Computed values

Within r2SCAN, TaB2 on CdSe(10-10) is found to have an interface energy E$_{int}$ of 0.724 J m⁻².

Within r²SCAN+rVV10, weberite-type calcium pyroantimonate (partner: Ag(001)) is found to have a work of adhesion to Ag(001) (r2SCAN+rVV10) of 0.80 J m⁻², a wetting ratio with the silver (001) surface calculated using r2SCAN with the rVV10 van der Waals correction of 0.31 and an interface energy with Ag(001) (r2SCAN+rVV10) of 2.15 J m⁻².

Within r2SCAN, Mg on Ge(110) is found to have an interface energy E$_{int}$ of 0.202 J m⁻².

1L MoSSe (Se side down) supported on Ti$_{3}$C$_{2}$Cl$_{2}$ was studied in r²SCAN+rVV10, where its rigid work of separation equals 0.288 J m⁻², its interlayer distance equals 3.37 angstrom, its WF of the contact equals 4.54 eV and its vacuum level shift on adding the 2D layer equals 0.848 eV.